DFT results

Q: What does LC-ωPBE-D3(BJ)/SMD//B3LYP-D4 give for the splitting of the Si-H bond of the SiGe model compound Si(GeH3)(OH)2-H by the F⁻ anion in water (3 further explicit waters, etchant at 1 mol/L, associative path) (remark: this method missed its lab check)?
A: The maximum Gibbs energy rise from the reactants or any minimum to a later transition state at 25 °C is 80.5 kJ/mol and the base-10 logarithm of the per-bond Eyring rate in s⁻¹ at 25 °C and an etchant concentration of 1 mol L⁻¹ is -1.3.

Task: estimate the r2SCAN-D4/SMD//B3LYP-D4 result for the Si–C cleavage reaction Si(OSiH3)3–CH3 + F⁻ + NH4⁺ in water (cluster model of low-k OSG) (3 further explicit waters, etchant at 1 mol/L, its parts already together, direct path with no adduct) (remark: this method missed its lab check).
Answer: maximum Gibbs energy rise from the reactants or any minimum to a later transition state at 25 °C 172.4 kJ/mol and log10(k_Eyring/s⁻¹) per bond at 25 °C with 1 mol/L pre-associated etchant -17.4

Task: estimate the ωB97M-V/C-PCM//B3LYP-D4 result for Si–Si bond cleavage by water in the Si cluster model Si(SiH3)2(OH)-SiH3 in the aqueous phase (4 further explicit waters, in pure water, associative path) (remark: this method missed its lab check).
Answer: maximum Gibbs energy rise from the reactants or any minimum to a later transition state at 25 °C 113.5 kJ/mol and decadic logarithm of the Eyring–Polanyi rate per bond in s⁻¹ at 25 °C in neat water -7.1

Task: estimate the r2SCAN-D4/SMD//B3LYP-D4 result for the aqueous cleavage of the Si-O bond of Si(CH3)(OH)2-OSiH3 (a cluster model of a low-k organosilicate) by HF with acetic acid (3 further explicit waters, etchant at 1 mol/L, its parts already together, an alternative to the lowest path found, associative path) (remark: this method missed its lab check).
Answer: maximum Gibbs energy rise from the reactants or any minimum to a later transition state at 25 °C 50.1 kJ/mol